First-principles data

PET-MAD corrected by r2SCAN, by classical dynamics predicts that tetragonal Cu2MoO4 [I-4] (element: Cu, temperature: 600, vacancies: 0) has a log₁₀ D*_Cu (600 K, perfect crystal, MD with DFT-corrected potential, value or upper limit) of -6.54 cm²/s, a base-10 logarithm of the copper ion conductivity (or its upper limit) in the pristine crystal at 600 K from molecular dynamics using a DFT-corrected interatomic potential of -1.67 S/cm and an Arrhenius activation energy of copper diffusivity in the pristine bulk crystal from MD simulations using a DFT-corrected machine-learning potential of 0.68 eV.